We ran DFT-HSE06 on Cu on Ti's site in rutile TiO2 in P42/mnm (net spin 1 μB at charge -2 and 0 μB at charge -3) (remark: depends on the cell's size; such values missed their lab check) and found that its relaxation energy in charge state -2, from the equilibrium geometry of charge state -3 is 0.75 eV, its Huang–Rhys factor on the q = -2 potential energy surface, starting from the q = -3 structure is 20, its effective harmonic phonon energy of the q = -2 potential energy curve in the -2/-3 configuration coordinate diagram is 29 meV, its relaxation energy in charge state -3, from the equilibrium geometry of charge state -2 is 0.73 eV, its Huang–Rhys factor on the q = -3 potential energy surface, starting from the q = -2 structure is 22 and its effective harmonic phonon energy of the q = -3 potential energy curve in the -2/-3 configuration coordinate diagram is 25 meV.